First-principles data

hexagonal TlW3O9 (P6mm), (10-10)-plane biaxial strain: -1.2%
functional: DFT (PBE)
volume: 14.1 Å³/atom